[r²SCAN+U] Ca3Mg2Fe(CO3)6 [P-1]: electrons per atom (filled shells, Fe 3d) = 6.2, band centre from the valence band top (filled shells, Fe 3d) = -3.19 eV, electrons per atom (filled shells, C 2p) = 1.4, band centre from the valence band top (filled shells, C 2p) = -7.58 eV, electrons per atom (filled shells, O 2p) = 4.9, band centre from the valence band top (filled shells, O 2p) = -4.72 eV
[r²SCAN+rVV10] silver iridium bromide (AgIrBr4) [C2/m]: electrons per atom (filled shells, Ag 4d) = 9.9, band centre from the valence band top (filled shells, Ag 4d) = -2.76 eV, electrons per atom (filled shells, Ir 5d) = 7.6, band centre from the valence band top (filled shells, Ir 5d) = -3.04 eV, electrons per atom (filled shells, Br 4p) = 5.3, band centre from the valence band top (filled shells, Br 4p) = -3.78 eV
[r²SCAN+rVV10] magnesium antimonide (Mg3Sb2) [P-3m1]: electrons per atom (filled shells, Sb 5s) = 1.8, band centre from the valence band top (filled shells, Sb 5s) = -9.41 eV, electrons per atom (filled shells, Sb 5p) = 4.9, band centre from the valence band top (filled shells, Sb 5p) = -2.48 eV
[r2SCAN] Ba3Ag4In4 intermetallic [Immm]: electrons per atom (filled shells, Ba 5p) = 6.0, band centre from the Fermi level (filled shells, Ba 5p) = -13.93 eV, electrons per atom (filled shells, Ag 4d) = 9.8, band centre from the Fermi level (filled shells, Ag 4d) = -4.93 eV, electrons per atom (filled shells, In 5s) = 1.5, band centre from the Fermi level (filled shells, In 5s) = -5.25 eV
[r2SCAN] AgZn5Al4 [C2/m]: electrons per atom (filled shells, Ag 4d) = 9.8, band centre from the Fermi level (filled shells, Ag 4d) = -5.90 eV, electrons per atom (filled shells, Zn 3d) = 10, band centre from the Fermi level (filled shells, Zn 3d) = -7.93 eV, electrons per atom (filled shells, Al 3p) = 2.7, band centre from the Fermi level (filled shells, Al 3p) = -4.38 eV
[r2SCAN] V2WAl intermetallic [P4/mmm]: electrons per atom (filled shells, V 3d) = 3.9, band centre from the Fermi level (filled shells, V 3d) = -1.92 eV, electrons per atom (filled shells, W 5d) = 5.0, band centre from the Fermi level (filled shells, W 5d) = -2.57 eV, electrons per atom (filled shells, Al 3p) = 2.5, band centre from the Fermi level (filled shells, Al 3p) = -3.18 eV
[r2SCAN] Mg2Ge [P-62m]: electrons per atom (filled shells, Ge 4s) = 1.7, band centre from the Fermi level (filled shells, Ge 4s) = -8.66 eV, electrons per atom (filled shells, Ge 4p) = 4.5, band centre from the Fermi level (filled shells, Ge 4p) = -2.62 eV
[r2SCAN] americium molybdenum nitride (Am2MoN4) [Fddd]: electrons per atom (filled shells, N 2p) = 3.9, band centre from the Fermi level (filled shells, N 2p) = -3.33 eV
[r²SCAN+rVV10] Ag2HgSnSeS3 [Cm]: electrons per atom (filled shells, Ag 4d) = 9.8, band centre from the valence band top (filled shells, Ag 4d) = -3.27 eV, electrons per atom (filled shells, Hg 5d) = 10, band centre from the valence band top (filled shells, Hg 5d) = -6.85 eV, electrons per atom (filled shells, Sn 5s) = 1.2, band centre from the valence band top (filled shells, Sn 5s) = -8.83 eV
[r2SCAN] potassium cadmium fluoride (K6CdF8) [Fm-3m]: electrons per atom (filled shells, K 3p) = 6.0, band centre from the valence band top (filled shells, K 3p) = -10.12 eV, electrons per atom (filled shells, Cd 4d) = 10, band centre from the valence band top (filled shells, Cd 4d) = -4.69 eV, electrons per atom (filled shells, F 2p) = 5.8, band centre from the valence band top (filled shells, F 2p) = -0.97 eV
[r²SCAN+U] AgCu4(AsO4)3 [C2/c]: electrons per atom (filled shells, As 4p) = 1.2, band centre from the valence band top (filled shells, As 4p) = -5.70 eV, electrons per atom (filled shells, O 2p) = 5.0, band centre from the valence band top (filled shells, O 2p) = -3.59 eV
[r2SCAN] Sc4AgInAl2 [R-3m]: electrons per atom (filled shells, Sc 3d) = 1.9, band centre from the Fermi level (filled shells, Sc 3d) = -1.74 eV, electrons per atom (filled shells, Ag 4d) = 9.7, band centre from the Fermi level (filled shells, Ag 4d) = -5.27 eV, electrons per atom (filled shells, In 5s) = 1.2, band centre from the Fermi level (filled shells, In 5s) = -6.27 eV